Relaxed structures from a DFT study of a P vacancy near the interface of pseudomorphic In0.5Ga0.5P on GaAs(001)

They can include metastable forms and reference structures, such as a clean host or a free molecule. Learned potentials proposed many of the starting structures, and made any amorphous part.

A periodic cell (As48Ga76In20P47, charge -1), relaxed in HSE06:
191
Lattice="11.3359 0 0 0 11.3359 0 0 0 33.8213" pbc="T T T"
Ga 2.848 2.807 0.58
Ga 8.504 2.811 0.577
Ga 0.005 5.649 0.612
Ga 5.671 5.643 0.605
Ga 2.834 8.477 0.577
Ga 8.508 8.483 0.575
Ga 5.67 11.319 0.611
Ga 11.327 11.311 0.601
As 1.407 1.413 2.016
As 7.075 1.421 2.027
As 4.264 4.214 2.027
As 9.93 4.214 2.022
As 1.408 7.088 2.028
As 7.076 7.087 2.019
As 4.261 9.88 2.021
As 9.928 9.881 2.027
Ga 2.839 5.655 3.426
Ga 8.505 5.655 3.423
Ga 2.834 11.32 3.422
Ga 8.504 11.324 3.426
Ga 0.006 2.82 3.458
Ga 5.673 2.822 3.467
Ga 0.003 8.489 3.466
Ga 5.672 8.488 3.46
As 4.245 1.4 4.871
As 9.917 1.402 4.871
As 1.423 4.249 4.871
As 7.092 4.251 4.873
As 4.249 7.07 4.873
As 9.914 7.069 4.873
As 1.423 9.918 4.874
As 7.09 9.917 4.872
Ga 2.837 2.829 6.294
Ga 8.507 2.83 6.295
Ga 0.003 5.663 6.298
Ga 5.672 5.665 6.298
Ga 2.838 8.498 6.296
Ga 8.505 8.498 6.295
Ga 0.004 11.333 6.298
Ga 5.67 11.332 6.298
As 1.418 1.419 7.723
As 7.086 1.419 7.723
As 4.253 4.25 7.722
As 9.921 4.25 7.724
As 1.417 7.087 7.723
As 7.086 7.087 7.723
As 4.253 9.919 7.724
As 9.921 9.919 7.723
Ga 0.004 2.839 9.15
Ga 5.671 2.84 9.15
Ga 2.838 5.674 9.149
Ga 0.004 8.508 9.15
Ga 5.672 8.507 9.149
Ga 2.837 0.006 9.151
Ga 8.507 0.006 9.15
Ga 8.505 5.673 9.15
As 4.251 1.43 10.575
As 9.923 1.428 10.576
As 1.417 4.26 10.572
As 7.085 4.26 10.575
As 4.254 7.096 10.574
As 9.92 7.097 10.573
As 1.418 9.928 10.576
As 7.086 9.927 10.573
Ga 0.007 0.016 12.007
Ga 5.672 0.014 11.998
Ga 8.505 2.848 12.004
Ga 2.835 2.852 12.006
Ga 0.003 5.683 11.998
Ga 5.672 5.683 12.003
Ga 2.839 8.517 12.004
Ga 8.505 8.517 12.005
As 1.424 1.435 13.432
As 7.091 1.426 13.422
As 4.247 4.278 13.427
As 9.915 4.279 13.422
As 1.423 7.096 13.421
As 7.091 7.098 13.428
As 4.25 9.946 13.423
As 9.915 9.945 13.426
Ga 5.671 2.853 14.832
Ga 11.329 2.861 14.842
Ga 0.006 8.523 14.832
Ga 5.672 8.529 14.839
Ga 2.849 0.03 14.875
Ga 8.505 0.024 14.878
Ga 2.835 5.694 14.876
Ga 8.507 5.69 14.876
As 4.284 1.457 16.285
As 9.915 1.47 16.282
As 7.077 4.249 16.267
As 1.407 4.259 16.273
As 4.257 7.14 16.273
As 9.935 7.129 16.273
As 1.404 9.941 16.257
As 7.077 9.929 16.281
Ga 0.004 0.04 17.684
Ga 5.702 0.039 17.727
Ga 2.832 2.852 17.712
Ga 8.48 2.858 17.746
Ga 0.005 5.698 17.696
Ga 5.669 5.689 17.669
Ga 8.513 8.536 17.718
Ga 2.836 8.566 17.707
P 1.47 1.367 19.014
P 4.2 4.349 18.989
P 9.875 4.337 19.014
P 7.139 7.03 18.986
P 1.463 7.089 18.992
P 4.194 10.057 19.026
P 9.866 10.051 19.011
P 7.15 1.373 19.102
Ga 2.839 5.729 20.376
Ga 8.493 5.679 20.419
In 5.685 8.546 20.407
Ga 2.829 0.056 20.494
Ga 8.595 0.052 20.548
In 5.577 2.839 20.506
In 11.324 2.831 20.476
In 0.003 8.587 20.454
P 7.239 4.215 21.819
P 1.519 4.362 21.756
P 4.164 7.094 21.792
P 9.753 7.161 21.793
P 7.189 9.966 21.846
P 1.554 9.961 21.902
P 9.998 1.351 22.035
P 3.951 1.534 21.989
In 5.606 0.059 23.237
Ga 8.562 2.812 23.243
In 5.705 5.666 23.209
In 11.289 5.731 23.181
Ga 2.86 8.469 23.212
Ga 8.491 8.546 23.25
Ga 2.526 3.024 23.448
In 0.399 0.024 23.741
P 7.208 1.417 24.638
P 9.858 4.232 24.622
P 4.152 4.308 24.638
P 1.533 7.081 24.634
P 7.226 7.079 24.634
P 4.127 9.884 24.623
P 9.825 9.909 24.648
In 0.48 2.787 25.495
Ga 2.521 11.145 25.874
Ga 8.571 0.026 26.042
In 5.604 2.785 26.026
Ga 8.507 5.605 26.032
Ga 2.871 5.696 26.062
In 11.282 8.43 26.069
In 5.695 8.505 26.05
P 10.023 1.501 27.23
P 3.965 1.305 27.286
P 1.544 4.202 27.367
P 7.182 4.195 27.428
P 7.222 9.948 27.444
P 9.768 7.009 27.478
P 4.178 7.081 27.48
P 1.481 9.799 27.521
Ga 8.599 2.777 28.716
In 11.31 0.017 28.814
Ga 2.825 2.78 28.773
In 0.001 5.575 28.834
Ga 8.49 8.49 28.841
In 5.583 11.327 28.786
In 5.689 5.621 28.882
Ga 2.841 8.441 28.886
P 7.221 1.406 30.164
P 4.123 4.17 30.244
P 1.539 1.41 30.255
P 9.791 4.175 30.258
P 1.533 7.021 30.271
P 7.211 7.083 30.282
P 4.124 9.881 30.279
P 9.801 9.891 30.253
Ga 8.478 11.314 31.62
In 0.005 2.798 31.694
In 5.705 2.795 31.651
Ga 2.838 5.606 31.658
Ga 8.513 5.635 31.651
In 0.006 8.474 31.672
In 5.668 8.482 31.705
Ga 2.83 11.321 31.658
P 4.212 1.316 33.092
P 9.844 1.303 33.092
P 1.476 4.297 33.117
P 7.146 4.306 33.097
P 4.188 6.967 33.101
P 9.868 6.979 33.1
P 1.474 9.977 33.101
P 7.146 9.988 33.106

A periodic cell (As48Ga76In20P47, charge -1), relaxed in HSE06:
191
Lattice="11.3359 0 0 0 11.3359 0 0 0 33.8213" pbc="T T T"
Ga 2.828 2.802 0.603
Ga 8.499 2.812 0.601
Ga 5.665 5.644 0.631
Ga 11.33 5.64 0.638
Ga 2.829 8.481 0.6
Ga 8.498 8.477 0.602
Ga 5.657 11.313 0.638
Ga 11.332 11.309 0.621
As 1.399 1.41 2.042
As 7.068 1.419 2.042
As 4.255 4.209 2.039
As 9.922 4.209 2.048
As 1.4 7.087 2.042
As 7.068 7.085 2.043
As 4.251 9.88 2.047
As 9.925 9.88 2.039
Ga 2.832 5.653 3.436
Ga 8.499 5.654 3.44
Ga 2.829 11.32 3.442
Ga 8.5 11.323 3.436
Ga 5.665 2.821 3.478
Ga 11.334 2.816 3.478
Ga 5.665 8.487 3.478
Ga 11.333 8.489 3.477
As 4.241 1.401 4.882
As 9.909 1.399 4.883
As 1.418 4.248 4.88
As 7.084 4.249 4.883
As 4.241 7.067 4.881
As 9.91 7.069 4.882
As 1.416 9.916 4.885
As 7.086 9.918 4.88
Ga 2.834 2.831 6.301
Ga 8.501 2.83 6.299
Ga 0 5.664 6.302
Ga 5.667 5.664 6.304
Ga 2.833 8.497 6.3
Ga 8.501 8.499 6.3
Ga 5.668 11.333 6.302
Ga 11.334 11.332 6.305
As 1.414 1.419 7.723
As 7.082 1.419 7.724
As 4.249 4.251 7.725
As 9.916 4.251 7.722
As 1.413 7.088 7.724
As 7.082 7.087 7.723
As 4.249 9.918 7.722
As 9.916 9.918 7.725
Ga 2.836 0.006 9.144
Ga 8.503 0.007 9.147
Ga 0 2.842 9.143
Ga 5.67 2.841 9.146
Ga 2.835 5.676 9.146
Ga 8.503 5.674 9.145
Ga 0.002 8.509 9.147
Ga 5.669 8.509 9.144
As 4.251 1.429 10.564
As 9.92 1.432 10.565
As 1.414 4.262 10.562
As 7.084 4.261 10.566
As 4.251 7.099 10.566
As 9.919 7.097 10.565
As 1.417 9.93 10.567
As 7.082 9.929 10.564
Ga 0.006 0.022 11.989
Ga 5.671 0.017 11.987
Ga 2.835 2.852 11.986
Ga 8.506 2.851 11.993
Ga 0.003 5.684 11.987
Ga 5.67 5.686 11.988
Ga 2.838 8.52 11.993
Ga 8.504 8.519 11.988
As 1.425 1.439 13.41
As 7.091 1.429 13.406
As 4.243 4.278 13.402
As 9.917 4.28 13.409
As 1.423 7.097 13.406
As 7.091 7.1 13.406
As 4.248 9.951 13.409
As 9.915 9.951 13.4
Ga 0.007 2.867 14.822
Ga 5.667 2.859 14.806
Ga 0.004 8.533 14.805
Ga 5.675 8.53 14.813
Ga 2.842 0.035 14.855
Ga 8.51 0.026 14.852
Ga 2.837 5.691 14.852
Ga 8.508 5.696 14.852
As 9.935 1.466 16.247
As 7.071 4.26 16.234
As 4.265 7.132 16.238
As 9.931 7.147 16.241
As 1.405 9.938 16.235
As 7.086 9.927 16.247
As 4.271 1.47 16.255
As 1.408 4.272 16.262
Ga 0.005 0.032 17.665
Ga 5.692 0.037 17.662
Ga 2.839 2.868 17.701
Ga 8.499 2.869 17.676
Ga 0.005 5.734 17.666
Ga 5.675 5.701 17.652
Ga 2.838 8.544 17.666
Ga 8.512 8.537 17.701
P 9.837 4.396 18.948
P 1.476 1.364 18.981
P 7.167 1.37 18.991
P 4.209 4.379 18.98
P 7.141 7.04 18.983
P 1.462 7.105 18.984
P 4.224 10.009 18.954
P 9.869 10.033 18.999
In 11.295 2.893 20.346
In 5.692 2.879 20.401
Ga 8.499 5.715 20.439
Ga 2.841 5.759 20.384
In 5.684 8.534 20.421
Ga 2.871 11.334 20.386
Ga 8.528 0.036 20.462
In 0.006 8.588 20.479
P 1.514 4.332 21.697
P 4.14 1.442 21.759
P 9.845 1.468 21.834
P 7.228 4.267 21.843
P 4.123 7.149 21.838
P 9.803 7.128 21.85
P 7.207 9.945 21.85
P 1.562 10.022 21.878
Ga 2.531 2.663 23.046
In 5.606 5.632 23.239
In 11.323 5.631 23.239
In 5.617 0.025 23.251
In 0.485 0.583 23.275
Ga 8.551 2.851 23.26
Ga 2.824 8.562 23.274
Ga 8.571 8.594 23.282
P 3.981 4.108 24.532
P 9.992 10.122 24.527
P 7.205 1.42 24.636
P 1.521 7.087 24.634
P 7.215 7.077 24.629
P 9.98 4.071 24.719
P 3.999 10.052 24.719
In 0.355 2.329 26.003
In 5.598 2.813 26
Ga 2.815 5.597 25.991
Ga 8.557 5.584 26.017
In 5.616 8.523 26.025
In 11.303 8.549 26.003
Ga 8.557 11.314 26.005
Ga 2.527 0.127 26.198
P 1.528 4.15 27.398
P 7.175 4.218 27.421
P 4.125 7.023 27.424
P 9.81 7.057 27.421
P 7.209 9.906 27.422
P 4.114 1.393 27.482
P 9.818 1.373 27.469
P 1.48 9.833 27.565
Ga 8.491 2.802 28.822
In 11.325 5.591 28.815
Ga 8.488 8.462 28.824
Ga 2.85 2.831 28.871
In 5.67 5.639 28.867
Ga 2.828 8.41 28.873
In 5.667 11.293 28.869
In 11.285 11.282 28.943
P 1.535 1.412 30.289
P 7.204 1.403 30.281
P 4.137 4.215 30.307
P 9.78 4.2 30.27
P 1.522 7.011 30.284
P 7.201 7.077 30.282
P 9.754 9.835 30.322
P 4.122 9.852 30.28
In 5.671 2.798 31.72
In 11.326 2.809 31.709
Ga 2.828 5.626 31.698
Ga 8.499 5.64 31.67
In 11.335 8.443 31.709
In 5.665 8.474 31.719
Ga 2.828 11.304 31.668
Ga 8.482 11.304 31.689
P 4.185 1.301 33.127
P 9.851 1.307 33.126
P 1.464 4.299 33.139
P 7.141 4.31 33.127
P 4.185 6.976 33.133
P 9.852 6.965 33.134
P 1.468 9.967 33.115
P 7.129 9.976 33.141

A periodic cell (As48Ga76In20P47, charge -2, net moment 1 μB), relaxed in HSE06:
191
Lattice="11.3359 0 0 0 11.3359 0 0 0 33.8213" pbc="T T T"
Ga 2.856 2.795 0.587
Ga 8.521 2.801 0.581
Ga 0.018 5.635 0.616
Ga 5.687 5.632 0.611
Ga 2.846 8.471 0.581
Ga 8.522 8.467 0.583
Ga 0.016 11.294 0.607
Ga 5.68 11.308 0.617
As 1.419 1.402 2.03
As 7.086 1.414 2.033
As 4.274 4.205 2.034
As 9.94 4.205 2.034
As 1.417 7.081 2.034
As 7.086 7.078 2.031
As 4.269 9.874 2.033
As 9.94 9.872 2.034
Ga 2.847 5.648 3.426
Ga 8.513 5.647 3.427
Ga 2.844 11.313 3.43
Ga 8.513 11.316 3.426
Ga 0.013 2.809 3.462
Ga 5.681 2.815 3.469
Ga 0.011 8.482 3.468
Ga 5.679 8.481 3.464
As 4.251 1.397 4.877
As 9.919 1.397 4.876
As 1.427 4.245 4.874
As 7.095 4.247 4.878
As 4.252 7.066 4.877
As 9.918 7.065 4.877
As 1.426 9.914 4.88
As 7.094 9.914 4.875
Ga 2.84 2.827 6.295
Ga 8.508 2.827 6.295
Ga 0.006 5.66 6.297
Ga 5.674 5.662 6.299
Ga 2.84 8.495 6.296
Ga 8.507 8.495 6.295
Ga 0.005 11.329 6.299
Ga 5.673 11.329 6.298
As 1.415 1.42 7.723
As 7.083 1.42 7.723
As 4.251 4.252 7.723
As 9.919 4.251 7.723
As 1.415 7.088 7.722
As 7.083 7.088 7.723
As 4.25 9.92 7.724
As 9.918 9.919 7.723
Ga 2.833 0.008 9.149
Ga 8.501 0.007 9.147
Ga 0 2.841 9.146
Ga 5.667 2.841 9.148
Ga 2.834 5.676 9.146
Ga 8.502 5.675 9.148
Ga 0 8.509 9.148
Ga 5.668 8.509 9.147
As 4.244 1.435 10.57
As 9.912 1.434 10.568
As 1.409 4.267 10.566
As 7.077 4.265 10.57
As 4.245 7.102 10.568
As 9.913 7.102 10.57
As 1.409 9.934 10.571
As 7.077 9.933 10.568
Ga 5.662 0.02 11.995
Ga 11.328 0.023 11.997
Ga 2.826 2.859 11.998
Ga 8.496 2.853 12
Ga 5.661 5.69 11.996
Ga 11.331 5.688 11.996
Ga 2.829 8.523 12
Ga 8.495 8.523 11.999
As 1.404 1.447 13.414
As 7.078 1.436 13.415
As 4.232 4.29 13.415
As 9.903 4.287 13.414
As 1.41 7.105 13.415
As 7.076 7.107 13.415
As 4.234 9.957 13.415
As 9.899 9.957 13.415
Ga 5.655 2.866 14.823
Ga 11.319 2.872 14.838
Ga 5.656 8.537 14.83
Ga 11.325 8.538 14.823
Ga 2.821 0.044 14.859
Ga 8.488 0.032 14.873
Ga 2.823 5.704 14.872
Ga 8.491 5.701 14.864
As 1.384 9.956 16.244
As 4.243 1.48 16.256
As 9.904 1.478 16.268
As 1.39 4.277 16.267
As 7.058 4.268 16.251
As 9.912 7.148 16.252
As 4.242 7.153 16.264
As 7.053 9.941 16.268
Ga 11.318 0.047 17.685
Ga 5.645 0.052 17.689
Ga 2.817 2.878 17.715
Ga 8.468 2.876 17.721
Ga 5.653 5.705 17.67
Ga 11.32 5.729 17.684
Ga 8.49 8.544 17.71
Ga 2.814 8.579 17.699
P 1.455 1.38 19
P 7.091 1.393 19.02
P 4.183 4.381 18.991
P 9.85 4.371 18.983
P 7.12 7.049 18.986
P 1.438 7.117 18.982
P 9.842 10.047 19.001
P 4.166 10.064 19.012
In 11.324 2.886 20.436
Ga 8.486 5.703 20.427
Ga 2.812 5.768 20.387
In 5.654 8.559 20.417
Ga 2.811 0.07 20.493
Ga 8.481 0.053 20.452
In 5.588 2.864 20.487
In 11.322 8.598 20.481
P 1.534 4.367 21.747
P 9.802 1.447 21.835
P 7.212 4.264 21.82
P 9.767 7.138 21.823
P 4.112 7.157 21.82
P 7.172 9.964 21.847
P 3.997 1.531 21.937
P 1.502 10.023 21.926
In 5.685 5.72 23.217
In 11.284 5.661 23.236
In 5.594 0.059 23.261
Ga 8.542 2.876 23.267
Ga 2.814 8.545 23.279
Ga 8.476 8.527 23.262
Ga 2.588 2.981 23.4
In 0.022 0.16 23.458
P 7.221 1.414 24.638
P 4.189 4.301 24.618
P 1.536 7.064 24.642
P 9.981 4.082 24.698
P 7.228 7.076 24.659
P 9.794 9.899 24.656
P 4.052 9.992 24.701
In 0.802 2.275 25.379
In 5.66 2.818 26.034
Ga 8.588 5.556 26
In 5.652 8.522 26.044
Ga 8.568 0.028 26.084
Ga 2.598 0.061 26.121
Ga 2.862 5.628 26.055
In 0.003 8.477 26.06
P 10.008 1.489 27.274
P 1.537 4.056 27.278
P 7.235 4.206 27.447
P 9.827 7.005 27.449
P 4.157 1.36 27.462
P 4.165 7.05 27.47
P 7.229 9.906 27.458
P 1.519 9.828 27.554
Ga 8.608 2.742 28.742
In 11.296 0.005 28.835
Ga 2.862 2.81 28.804
In 0.044 5.497 28.756
Ga 8.526 8.453 28.83
In 5.709 5.621 28.868
Ga 2.843 8.415 28.888
In 5.691 11.296 28.887
P 1.562 1.4 30.261
P 7.271 1.401 30.255
P 4.153 4.189 30.276
P 9.817 4.168 30.256
P 1.538 6.97 30.255
P 7.233 7.068 30.287
P 4.14 9.853 30.295
P 9.81 9.859 30.278
Ga 8.538 5.619 31.645
In 0.027 2.789 31.688
In 5.71 2.785 31.675
Ga 2.854 5.606 31.671
In 0.025 8.434 31.659
In 5.689 8.465 31.71
Ga 2.842 11.306 31.656
Ga 8.52 11.293 31.661
P 4.215 1.301 33.109
P 9.88 1.296 33.117
P 1.491 4.287 33.13
P 7.166 4.299 33.11
P 4.204 6.962 33.12
P 9.881 6.963 33.113
P 1.485 9.953 33.1
P 7.16 9.971 33.127

A periodic cell (As48Ga76In20P47, charge -2, net moment 1 μB), relaxed in HSE06:
191
Lattice="11.3359 0 0 0 11.3359 0 0 0 33.8213" pbc="T T T"
Ga 2.807 2.79 0.595
Ga 8.476 2.801 0.581
Ga 5.645 5.634 0.613
Ga 11.314 5.631 0.622
Ga 2.812 8.464 0.58
Ga 8.481 8.468 0.589
Ga 5.642 11.303 0.622
Ga 11.308 11.297 0.605
As 1.378 1.398 2.034
As 7.053 1.41 2.034
As 4.239 4.201 2.032
As 9.904 4.2 2.034
As 1.386 7.076 2.033
As 7.052 7.074 2.033
As 4.237 9.866 2.033
As 9.908 9.87 2.033
Ga 2.821 5.647 3.429
Ga 8.487 5.648 3.429
Ga 2.818 11.311 3.43
Ga 8.488 11.317 3.429
Ga 5.654 2.816 3.469
Ga 11.32 2.811 3.468
Ga 5.654 8.481 3.468
Ga 11.323 8.483 3.468
As 4.232 1.394 4.875
As 9.9 1.394 4.879
As 1.408 4.242 4.875
As 7.076 4.244 4.878
As 4.233 7.062 4.877
As 9.901 7.063 4.876
As 1.408 9.91 4.879
As 7.077 9.911 4.876
Ga 2.829 2.828 6.296
Ga 8.497 2.829 6.298
Ga 5.663 5.663 6.301
Ga 11.331 5.663 6.3
Ga 2.829 8.496 6.298
Ga 8.498 8.497 6.297
Ga 5.663 11.331 6.3
Ga 11.331 11.331 6.301
As 1.412 1.418 7.723
As 7.081 1.418 7.723
As 4.247 4.249 7.722
As 9.915 4.25 7.722
As 1.412 7.087 7.723
As 7.08 7.086 7.722
As 4.247 9.917 7.722
As 9.916 9.918 7.723
Ga 2.839 0.009 9.149
Ga 0.004 2.844 9.148
Ga 5.673 2.844 9.148
Ga 2.839 5.678 9.148
Ga 8.506 5.677 9.149
Ga 5.672 8.511 9.148
Ga 8.508 0.011 9.15
Ga 0.005 8.513 9.15
As 4.258 1.433 10.566
As 9.926 1.434 10.571
As 1.421 4.265 10.565
As 7.089 4.264 10.57
As 4.257 7.101 10.569
As 9.924 7.101 10.567
As 1.422 9.934 10.572
As 7.089 9.931 10.566
Ga 0.017 0.03 12.003
Ga 5.683 0.024 11.994
Ga 2.848 2.86 11.995
Ga 8.515 2.859 12.003
Ga 0.013 5.692 11.994
Ga 5.681 5.692 12
Ga 2.849 8.526 12.003
Ga 8.515 8.527 11.999
As 1.442 1.45 13.418
As 7.104 1.435 13.414
As 4.256 4.285 13.414
As 9.929 4.291 13.414
As 1.435 7.104 13.413
As 7.104 7.108 13.415
As 4.263 9.958 13.414
As 9.928 9.956 13.411
Ga 0.026 2.884 14.835
Ga 5.685 2.867 14.825
Ga 0.022 8.541 14.825
Ga 5.694 8.544 14.83
Ga 2.864 0.046 14.868
Ga 8.528 0.038 14.87
Ga 2.852 5.703 14.87
Ga 8.526 5.709 14.87
As 7.097 4.266 16.246
As 4.278 7.15 16.249
As 1.426 9.953 16.242
As 4.295 1.476 16.271
As 9.962 1.478 16.252
As 1.422 4.29 16.278
As 9.95 7.155 16.261
As 7.106 9.939 16.265
Ga 0.036 0.052 17.685
Ga 5.723 0.05 17.701
Ga 2.849 2.872 17.715
Ga 8.537 2.882 17.698
Ga 5.695 5.714 17.657
Ga 0.025 5.751 17.709
Ga 2.857 8.568 17.691
Ga 8.544 8.561 17.729
P 1.497 1.379 19.007
P 7.228 1.375 19.007
P 4.221 4.387 18.966
P 9.884 4.381 18.985
P 7.165 7.051 18.98
P 1.471 7.152 19.013
P 4.232 10.036 18.984
P 9.906 10.065 19.017
In 5.717 2.882 20.374
In 11.309 2.855 20.443
Ga 8.53 5.726 20.435
Ga 2.845 5.761 20.372
In 5.71 8.551 20.424
Ga 2.88 0.025 20.452
Ga 8.624 0.089 20.534
In 0.053 8.677 20.55
P 1.561 4.337 21.71
P 4.188 1.482 21.765
P 7.24 4.273 21.808
P 4.148 7.133 21.802
P 9.815 7.168 21.83
P 7.258 9.95 21.829
P 9.993 1.392 22.001
P 1.565 10.128 22.004
Ga 2.605 2.709 23.127
In 5.668 0.026 23.211
Ga 8.55 2.824 23.202
In 5.629 5.633 23.224
In 0.019 5.682 23.19
Ga 2.855 8.545 23.225
Ga 8.578 8.597 23.306
In 0.826 0.679 23.816
P 4.032 4.158 24.542
P 9.971 10.096 24.532
P 7.212 1.425 24.633
P 9.81 4.261 24.619
P 1.53 7.106 24.626
P 7.207 7.079 24.604
P 4.165 9.905 24.646
In 11.291 2.615 25.884
Ga 2.573 11.213 25.924
In 5.579 2.785 25.995
Ga 2.802 5.603 25.976
Ga 8.471 5.639 26.023
In 5.661 8.45 26.044
In 11.259 8.523 25.995
Ga 8.534 11.273 25.988
P 4.008 1.314 27.348
P 1.47 4.126 27.336
P 7.145 4.201 27.425
P 4.105 7.007 27.437
P 9.777 7.042 27.438
P 7.184 9.896 27.442
P 9.758 1.361 27.479
P 1.486 9.799 27.521
Ga 2.795 2.766 28.776
Ga 8.444 2.781 28.832
In 11.306 5.564 28.796
Ga 8.473 8.463 28.83
In 5.582 11.296 28.805
In 5.639 5.612 28.867
Ga 2.795 8.395 28.864
In 11.305 11.278 28.872
P 1.514 1.395 30.272
P 7.138 1.376 30.263
P 4.08 4.164 30.256
P 9.754 4.182 30.265
P 1.493 6.988 30.277
P 7.178 7.062 30.278
P 4.092 9.842 30.271
P 9.758 9.849 30.292
In 5.626 2.786 31.695
In 11.305 2.792 31.689
Ga 2.802 5.593 31.666
Ga 8.477 5.628 31.657
In 11.312 8.437 31.685
In 5.642 8.466 31.7
Ga 2.805 11.29 31.653
Ga 8.454 11.293 31.653
P 4.158 1.288 33.123
P 9.824 1.294 33.108
P 1.443 4.28 33.13
P 7.111 4.294 33.108
P 4.162 6.954 33.109
P 9.833 6.958 33.123
P 1.446 9.954 33.106
P 7.114 9.964 33.126

A periodic cell (As48Ga76In20P47, charge -3), relaxed in HSE06:
191
Lattice="11.3359 0 0 0 11.3359 0 0 0 33.8213" pbc="T T T"
Ga 2.861 2.795 0.583
Ga 8.529 2.802 0.577
Ga 0.023 5.635 0.612
Ga 5.696 5.632 0.609
Ga 2.853 8.473 0.577
Ga 8.529 8.466 0.58
Ga 0.031 11.295 0.609
Ga 5.688 11.308 0.613
As 1.428 1.404 2.037
As 7.091 1.416 2.034
As 4.279 4.206 2.035
As 9.944 4.207 2.036
As 1.422 7.083 2.034
As 7.092 7.08 2.034
As 4.274 9.877 2.034
As 9.946 9.874 2.035
Ga 2.849 5.649 3.422
Ga 8.516 5.647 3.426
Ga 2.85 11.314 3.431
Ga 8.516 11.316 3.422
Ga 0.016 2.81 3.461
Ga 5.684 2.815 3.466
Ga 0.014 8.482 3.466
Ga 5.681 8.482 3.462
As 4.253 1.4 4.879
As 9.919 1.399 4.877
As 1.428 4.247 4.875
As 7.095 4.249 4.879
As 4.251 7.068 4.877
As 9.919 7.067 4.878
As 1.427 9.915 4.88
As 7.094 9.916 4.875
Ga 2.838 2.828 6.294
Ga 8.506 2.827 6.293
Ga 0.004 5.661 6.295
Ga 5.671 5.662 6.297
Ga 2.838 8.495 6.295
Ga 8.505 8.496 6.293
Ga 0.003 11.33 6.298
Ga 5.672 11.329 6.297
As 1.411 1.422 7.722
As 7.079 1.422 7.721
As 4.246 4.254 7.722
As 9.914 4.253 7.721
As 1.41 7.09 7.721
As 7.079 7.09 7.722
As 4.246 9.922 7.722
As 9.913 9.921 7.722
Ga 2.826 0.008 9.147
Ga 8.493 0.008 9.145
Ga 5.66 2.842 9.146
Ga 11.328 2.842 9.145
Ga 2.826 5.677 9.145
Ga 8.495 5.676 9.146
Ga 5.66 8.51 9.146
Ga 11.328 8.509 9.146
As 4.235 1.437 10.568
As 9.901 1.437 10.564
As 1.399 4.269 10.564
As 7.068 4.266 10.567
As 4.234 7.105 10.565
As 9.903 7.104 10.567
As 1.399 9.935 10.567
As 7.067 9.935 10.566
Ga 5.649 0.021 11.996
Ga 11.314 0.024 11.993
Ga 2.814 2.859 11.997
Ga 8.483 2.855 12
Ga 5.649 5.69 11.994
Ga 11.318 5.689 11.996
Ga 2.816 8.524 11.999
Ga 8.483 8.524 11.998
As 1.387 1.448 13.405
As 7.063 1.439 13.412
As 4.218 4.292 13.41
As 9.888 4.289 13.411
As 1.396 7.108 13.412
As 7.061 7.109 13.409
As 4.218 9.959 13.412
As 9.884 9.959 13.41
Ga 5.637 2.868 14.825
Ga 11.304 2.872 14.836
Ga 5.639 8.536 14.829
Ga 11.308 8.54 14.824
Ga 2.797 0.044 14.856
Ga 8.471 0.034 14.874
Ga 2.806 5.704 14.874
Ga 8.473 5.703 14.864
As 4.211 1.486 16.244
As 7.039 4.273 16.248
As 9.892 7.151 16.246
As 1.365 9.956 16.244
As 9.889 1.479 16.262
As 1.37 4.279 16.262
As 4.223 7.154 16.26
As 7.032 9.943 16.261
Ga 11.298 0.049 17.691
Ga 5.607 0.053 17.674
Ga 2.793 2.881 17.722
Ga 8.452 2.879 17.718
Ga 5.631 5.708 17.677
Ga 11.298 5.731 17.684
Ga 8.469 8.548 17.711
Ga 2.791 8.573 17.706
P 1.434 1.383 19.002
P 7.054 1.397 18.982
P 4.155 4.387 18.992
P 9.833 4.375 18.977
P 1.413 7.112 18.982
P 7.099 7.054 18.983
P 9.82 10.046 18.996
P 4.142 10.062 19.005
Ga 8.429 0.061 20.422
Ga 8.469 5.71 20.43
Ga 2.776 5.763 20.409
In 5.628 8.56 20.424
Ga 2.782 0.057 20.503
In 5.579 2.869 20.477
In 11.3 2.887 20.451
In 11.308 8.605 20.494
P 9.711 1.469 21.779
P 1.518 4.349 21.776
P 7.178 4.285 21.811
P 9.757 7.132 21.823
P 4.075 7.172 21.825
P 7.156 9.963 21.837
P 4.008 1.518 21.913
P 1.45 10.048 21.937
In 5.663 5.743 23.221
In 5.592 0.056 23.271
Ga 8.525 2.914 23.273
In 11.254 5.643 23.273
Ga 8.463 8.526 23.264
Ga 2.78 8.577 23.291
In 11.264 0.262 23.434
Ga 2.636 2.951 23.401
P 7.22 1.418 24.636
P 4.201 4.305 24.623
P 1.529 7.064 24.645
P 9.783 9.9 24.627
P 9.951 4.084 24.736
P 7.198 7.1 24.658
P 4.045 10.008 24.72
In 1.018 2.007 25.324
In 5.676 2.824 26.045
Ga 8.577 5.58 25.965
In 0.011 8.511 26.049
In 5.637 8.536 26.049
Ga 8.579 0.025 26.078
Ga 2.844 5.608 26.063
Ga 2.689 0.12 26.211
P 1.514 4.008 27.238
P 10.023 1.494 27.258
P 7.253 4.22 27.45
P 9.841 7.013 27.436
P 4.252 1.369 27.547
P 4.161 7.04 27.472
P 7.241 9.898 27.464
P 1.551 9.833 27.561
Ga 8.631 2.738 28.727
In 0.068 5.487 28.718
In 11.305 0.007 28.816
Ga 2.87 2.826 28.788
Ga 8.545 8.446 28.821
In 5.715 5.62 28.861
Ga 2.845 8.406 28.889
In 5.758 11.289 28.938
P 9.834 4.177 30.247
P 1.574 1.402 30.256
P 7.315 1.413 30.29
P 4.158 4.195 30.286
P 1.541 6.961 30.259
P 7.243 7.068 30.287
P 4.152 9.848 30.302
P 9.824 9.86 30.279
Ga 8.549 5.617 31.634
Ga 2.851 11.307 31.645
In 0.037 2.792 31.672
In 5.718 2.787 31.67
Ga 2.862 5.607 31.672
In 0.035 8.431 31.651
In 5.699 8.461 31.709
Ga 8.55 11.292 31.673
P 4.222 1.302 33.111
P 9.902 1.301 33.129
P 1.497 4.286 33.133
P 7.175 4.301 33.112
P 4.213 6.963 33.128
P 9.887 6.963 33.114
P 1.493 9.954 33.101
P 7.171 9.971 33.132
